amorphous In-Ga-Zn-O (In:Ga:Zn = 2:2:1), O atom (bonded to 2 In and 1 Ga; 2.75 Å from the defect) at interstitial H (charge -1; as H on metal; nearest metals In at 1.9 Å, In at 1.9 Å, Zn at 3.0 Å, Ga at 3.3 Å and In at 3.4 Å)
functional: DFT (r2SCAN)
remark: such values missed their lab check; a learned potential made the glass; usually not the lowest form at this charge
¹⁷O quadrupole coupling C_Q (eQV_zz/h): 4.74 MHz
electric-field-gradient (EFG) asymmetry η: 0.09

aqueous [Hf(H3SiO4)(OH)3(H2O)2], distorted octahedral, singlet, ligand bound by 1 O, protonated at O ×3; ligand, in any protonation state: silicate
functional: B3LYP-D4/C-PCM with no outer waters
distance between hafnium and the coordinating oxygen of the ligand: 2.080 angstrom
smallest Hf–O bond length to a hydroxido ligand: 2.008 angstrom
maximum Hf–OH bond distance: 2.045 angstrom
shortest Hf–O(water) distance: 2.317 angstrom
longest Hf–water bond distance: 2.356 angstrom

zinc blende GaN with Ca on 8.33% of the cation sites and Hf on 8.33% of the cation sites, stress-free, one quasi-random Ga40Ca4Hf4N48 cell
functional: r²SCAN+rVV10
mean Bader net atomic charge on gallium: 1.63 e
mean Bader net atomic charge on hafnium: 2.31 e
mean Bader net atomic charge on calcium: 1.45 e
mean Bader net atomic charge on nitrogen: -1.67 e

WCl6 adsorbed on hydroxylated monoclinic ZrO2(-111), with 4.5 bridging OH per nm², coverage 0.75 per nm², intact
functional: r²SCAN+rVV10
remark: at best metastable, as a reacted form is lower in r2SCAN+rVV10; a bond of the surface opens
shortest Cl_ads–Zr_surf bond distance: 2.68 angstrom
shortest W_ads–O_surf bond distance: 1.77 angstrom
O-H(surf)···Cl hydrogen bond length (shortest, H···Cl): 2.07 angstrom
largest change in W–Cl bond distance upon adsorption: 0.334 angstrom